At the DFT (r2SCAN) level, an In atom (bonded to 5 O; to 6 O without the defect; 3.15 Å from the defect) at an O vacancy (charge +2; the missing O was bonded to 4 In; nearest metals In at 2.1 Å, In at 2.4 Å, In at 2.6 Å, In at 3.1 Å and In at 3.1 Å) in amorphous In-Zn oxide (In:Zn = 5:1) (remark: such values missed their lab check, which had only other elements; a learned potential made the glass) shows a QCC C_Q for In-115 of 340 MHz and an asymmetry parameter η of the electric field gradient tensor of 0.63.